Computed values

Crystal, Space group, Case, Functional, Remark, Result
4H-SiC, P6₃mc, "arsenic substituting for silicon paired with vanadium substituting for silicon, 4H polytype, charge +1, spin 1/2, on the hexagonal site of Si and the quasi-cubic site of Si, about Cs symmetry, nucleus: V with 4 C at 1.94 to 2.02 Å, part of the defect and with the most spin", DD-PBE0 on HSE06 geometries, "transition-metal guests' couplings missed their lab check; the orbital term is left out, and may be large", isotropic ⁵¹V hyperfine coupling a -63.2 MHz; axial ⁵¹V hyperfine coupling b (A∥ = a + 2b) 83.3 MHz
rhombohedral LaAlO3, R-3c, Nb on Al's site, r2SCAN, the spin is unsure, "local moment on the Nb atom (charge -1, in its PAW sphere) 1.70 μB"
3C-SiC (F-43m) with Ti on 3.12% of the C sites (1.5×10²¹ cm⁻³), -, "periodic array of neutral dopants, at the undoped r2SCAN lattice, site symmetry 3m, no spin-orbit coupling", r2SCAN, not checked against measurements, shift on doping of the lowest level into which the valence band edge splits -0.242 eV; spectral weight of the lowest level into which the valence band edge splits 75 %; shift on doping of the second-lowest level into which the valence band edge splits 0.973 eV; spectral weight of the second-lowest level into which the valence band edge splits 12 %
Ba₅Sn₄O₁₃ in the Ruddlesden-Popper structure, -, "stress-free, space group I4/mmm, the ideal Ruddlesden-Popper cell's axes a ≤ b, single domain at 0 K and fixed strain", PBEsol, its symmetry isn't settled, static permittivity along a 22.2; static permittivity along b 22.2; static permittivity along c 17.9